| compound | space group | system | functional | remark | result |
|---|---|---|---|---|---|
| Gd-doped rutile TiO2 with 2 Gd replacing Ti and 1 O vacancy per 12 formula units | - | stress-free P1 cell, most stable atomic arrangement found, axes from the ideal rutile unit cell (a ≤ b) | DFT (LDA) | the same calculation in PBEsol on the r2SCAN+rVV10 structure missed its lab check; the rutile cell is partly reconstructed; the rutile cell can't hold a distortion that may lower it | a-axis high-frequency permittivity ε∞ 6.08; ε∞ (E ∥ b) 6.05; ε^∞_cc 6.70 |
| a vacancy of Mo in free-standing monolayer 2H-MoTe2 | - | - | dielectric-dependent range-separated hybrid r²SCAN | a charge is only barely stable | highest thermodynamically stable charge state 1 e; minimum stable charge state -2 e |
| LaIrIn5 | P4/mmm | r2SCAN structure | r²SCAN + Boltzmann transport with a constant relaxation time | this method missed its lab check on Hall coefficients for a constant mean free path | ordinary low-field Hall coefficient RH for B ∥ a at 295 K (negative for electrons) 0.652 ×10⁻¹⁰ m³/C; low-field ordinary RH (295 K, H ∥ c) -4.55 ×10⁻¹⁰ m³/C; direction-averaged ordinary low-field Hall coefficient RH at 295 K (negative for electrons) -1.08 ×10⁻¹⁰ m³/C |
| low-density a-InGaZnO4 (ρ = 5.24 g/cm³) | - | Ga atom (bonded to 5 O at 1.85 to 2.13 Å), pristine structure from quench run 4 | HSE06 on r²SCAN geometries | such values missed their lab check; a learned potential made the glass | C_Q(⁷¹Ga) 20.4 MHz |